Computed values

CuInSe2 (dopant: Cd, doping density: 10^18/cm³, growth: 600 °C at anion share 1 and Cu share 0.8)
functional: VASP (PBEsol with hybrid band edges)
remark: a lower limit
common logarithm of the solubility per cubic centimeter: 21.50

Li-doped CuBr (10^15 cm⁻³) grown at 200 °C with an anion share of 0.8
functional: VASP (PBEsol with hybrid band edges)
remark: a lower limit
common logarithm of the solubility per cubic centimeter: 21.50

Li-doped Cu2O (10^16.1 cm⁻³) grown at 890 °C with an anion share of 1
functional: HSE06 defect energies in mass-action equilibrium
remark: a lower limit
common logarithm of the solubility per cubic centimeter: 21.50